{"compound": "Sc2Hf5S13 (scandium hafnium sulfide)", "space_group": "R3", "method": "r²SCAN+rVV10", "bulk modulus K [GPa]": 44}
{"compound": "GaRuO4 (gallium ruthenium oxide)", "space_group": "P21/c", "method": "r²SCAN+rVV10", "bulk modulus K [GPa]": 231}
{"compound": "MoP4Si2", "space_group": "R3m", "method": "r2SCAN meta-GGA", "bulk modulus K [GPa]": 41}
{"compound": "Ti2WZn", "space_group": "Fm-3m", "method": "r2SCAN meta-GGA", "bulk modulus K [GPa]": 163}
{"compound": "In3S2Se", "space_group": "Cmcm", "method": "r²SCAN+rVV10", "bulk modulus K [GPa]": 30}
{"compound": "Cu16Cd8Sn7MoTe24Se7Br", "space_group": "Cm", "method": "r²SCAN+rVV10", "bulk modulus K [GPa]": 51}
{"compound": "NaSn2F5 (sodium tin fluoride)", "space_group": "P42/nbc", "method": "r2SCAN meta-GGA", "bulk modulus K [GPa]": 23}
{"compound": "Ba3V4O13", "space_group": "C2/c", "method": "r2SCAN meta-GGA", "bulk modulus K [GPa]": 45}
{"compound": "Tl2GeO3", "space_group": "Cc", "method": "r2SCAN meta-GGA", "bulk modulus K [GPa]": 20}
{"compound": "CdGe3Se4", "space_group": "R3m", "method": "r²SCAN+rVV10", "bulk modulus K [GPa]": 41}
{"compound": "Ti-Ta-Pd compound Ti7Ta5Pd16", "space_group": "Pmmm", "method": "r2SCAN meta-GGA", "bulk modulus K [GPa]": 185}
{"compound": "Li2Zn2S3 (lithium zinc sulfide)", "space_group": "P42/nmc", "method": "r2SCAN meta-GGA", "bulk modulus K [GPa]": 61}